First-principles data

formula  space group  method  mass per unit volume [g/cm3]  energy relative to competing phases [meV/atom]  cohesive energy (E$_{coh}$) [eV per atom]  density of states at the Fermi energy [per eV per atom]
Sc$_6$GeS$_5$  C2/m  r2SCAN  3.81  7  5.51  0.43